* In4Ga2AlP7 [R3m], Mg substituting for In (site 3 of 4), 1 in 12: HSE06 substitution energy 0.53 eV
* CuZrF6 (copper(II) hexafluorozirconate) [#12], (001) face, t_film = 4.1 Å: PBEsol+SOC (remark: doubtful: it includes the strain energy of another functional's geometry) surface energy 0.20 J/m²
* Ni [Fm-3m], (110) surface, 6.1 Å film: r2SCAN calculated band gap 0.00 eV [measured: bulk Ni (Fm-3m): band gap 0 eV (a metal, no gap)]
* Al16Rh7Ti6 [#225]: HSE06 energy of formation -0.90 eV per atom
* SnHgCu2S2Se2 [#5], Sn_Hg[0] center, 32 atoms per supercell: HSE06 calculated widest gap near the Fermi level 0.447 eV, calculated gap between filled and empty levels 0.447 eV
* ordered Rb0.2Na0.8I [#12], (010) face, t_film = 9.3 Å: r2SCAN surface energy 0.20 J/m²
* V7Cr [I4/mmm], (100) surface, 6.2 Å film: r2SCAN mean distance to the nearest neighbour 2.495 Å, distance between the film's outermost nuclei 4.135 Å, shortest distance between two atoms 2.449 Å
* Ti3Al (trititanium aluminide) [#194], Ag_Al center, 1 of 6 replaced: optB88-vdW calculated gap between filled and empty levels 0.000 eV
* Al5Cu2Ag [#8], V_Cu[0] center (next to 7 Al and 5 Cu), 24-atom supercell, elemental reference states: r2SCAN defect formation energy 0.97 eV
* ordered Hf0.5Zr0.375Ti0.125 [#31]: r2SCAN energy of formation 0.02 eV per atom
* SnTa2Te6 [#12]: HSE06 calculated band gap 0.00 eV
* MnCa2Br6, atomically thin sheet: LDA ionization potential 6.81 eV
* Pb3Sn3Se2Te4 [P-1], neutral Se-on-Sn antisite (site 2 of 2), 36-atom cell: HSE06 calculated widest gap near the Fermi level 0.492 eV, calculated gap between filled and empty levels 0.492 eV
* Co4AgSe8 [I-4m2], neutral Se vacancy (3-fold site), 26-atom cell, from the pure elements: MACE-MPA-0 (machine-learned potential) defect formation energy 1.67 eV
* Zn4Mg2S3Se3 [#8], V_Se[0] center (next to 1 Mg and 3 Zn), 48-atom supercell, elemental reference states: LDA (remark: doubtful: it includes the strain energy of another functional's geometry) defect formation energy 3.91 eV
* V4N3 [#139], Ti_V center (5-fold site), 1 of 20 replaced: LDA (remark: doubtful: it includes the strain energy of another functional's geometry) substitution energy -1.26 eV
* InNb4B2P [#187], (11-20) face, t_film = 6.5 Å: r2SCAN work function 3.80 eV
* MnAsS4, neutral S-on-As antisite in a sheet, 36-atom cell, from the pure elements: MACE-MPA-0 (machine-learned potential) defect formation energy 1.42 eV
* Pt2STe3 [C2/m], sheet, 1 layer: r2SCAN+D3(BJ)-ATM+SOC electron affinity 4.32 eV
* K2HF [R-3m]: SevenNet-0 (machine-learned potential) (remark: without LO-TO splitting) top optical phonon 664 cm⁻¹
* PoSe3 [Im-3m], (001) surface, 8.8 Å film: HSE06 calculated band gap 0.00 eV
* AlAgYLa [#99], (110) face, t_film = 10.1 Å: r2SCAN surface energy 1.00 J/m²
* Ga2B3P5 [#8]: PET-OMat-S (machine-learned potential) bulk modulus 114 GPa
* kotulskite (PdTe) [P63/mmc], Cl substituting for Te, 1 in 16: PBEsol substitution energy 0.31 eV